{"compound": "SrLa2TiO6", "space_group": "R-3", "system": "on the lattice of CaLa2TiO6", "method": "HSE06 hybrid DFT", "computed band gap [eV]": 5.02}
{"compound": "SiO₂", "space_group": "#155", "method": "HSE06 hybrid DFT", "lattice constant a [Å]": 7.983, "lattice constant c [Å]": 7.840, "density [g/cm³]": 2.075, "mean distance to the nearest neighbour [Å]": 1.613, "shortest distance from O to its first shell of neighbours [Å]": 1.608, "longest distance from O to its first shell of neighbours [Å]": 1.622, "experiment": "SiO2 (phase not stated): density 2.65 g/cm³ (crystalline)"}
{"compound": "AlInGa₂N₂As₂", "space_group": "#6", "method": "PET-OMat-S (machine-learned potential)", "bulk modulus [GPa]": 91}
{"compound": "HgZn3S3Te", "space_group": "R3m", "system": "+1.6% uniaxial strain along [1-100], other dimensions held", "method": "DFT (PBEsol)", "remark": "without LO-TO splitting", "highest zone-center phonon frequency [cm⁻¹]": 316}
{"compound": "K₃ClBr₂", "space_group": "#164", "method": "vdW-DF3-opt2", "volume [Å³ per atom]": 33.1}
{"compound": "RbNaCa2AsSb", "space_group": "P4mm", "method": "r2SCAN meta-GGA", "lowest optical phonon at the zone centre (negative if imaginary) [cm⁻¹]": -31.49, "mean electronic relative permittivity": 5.937, "long-wavelength refractive index (mean over directions)": 2.437}
{"compound": "HfW₂TiSi₄", "space_group": "#6", "method": "DFT (PBEsol)", "lowest optical phonon at the zone centre (negative if imaginary) [cm⁻¹]": 108.3}
{"compound": "La2Pd2O3N", "space_group": "Fmmm", "method": "DFT (PBEsol)", "density of states within about 0.2 eV of the Fermi level [states/eV per atom]": 0.279, "shear modulus (Hill average) [GPa]": 63.61, "Young's modulus (Hill average) [GPa]": 168.2, "Poisson's ratio (Hill average)": 0.322, "longitudinal speed of sound in a polycrystal [km/s]": 5.429, "transverse speed of sound in a polycrystal [km/s]": 2.779}
{"compound": "Hf₆Ga₂C", "space_group": "#123", "method": "r2SCAN meta-GGA", "volume [Å³ per atom]": 18.6}
{"compound": "Ti₂Cr", "space_group": "#63", "method": "r2SCAN meta-GGA", "remark": "without LO-TO splitting", "highest zone-center phonon frequency [cm⁻¹]": 282}
{"compound": "MgIn₂SeS₃", "space_group": "#1", "system": "+2.4% uniaxial strain along [100]", "method": "SevenNet-0 (machine-learned potential)", "energy relative to the unstrained cell [meV/atom]": 1.098, "uniaxial stress, positive in tension [GPa]": 0.554}
{"compound": "WRuCoPt", "space_group": "Pmmm", "method": "WC", "net magnetic moment [μB per atom]": 0.13}
{"compound": "FeCo3Ni2", "space_group": "P2/m", "method": "EAM (force field)", "lowest optical phonon at the zone centre (negative if imaginary) [cm⁻¹]": 108.1}
{"compound": "YZn₂GaAl", "space_group": "#44", "method": "WC", "remark": "doubtful: it includes the strain energy of another functional's geometry", "formation energy [eV per atom]": -0.47}
{"compound": "Ga₅N₄As", "space_group": "#119", "system": "on the lattice of Al5N4As", "method": "HSE12s", "density of states within about 0.2 eV of the Fermi level [states/eV per atom]": 0.051}
{"compound": "NbVW₂", "space_group": "#65", "method": "MACE-MPA-0 (machine-learned potential)", "lowest optical phonon at the zone centre (negative if imaginary) [cm⁻¹]": 88.56}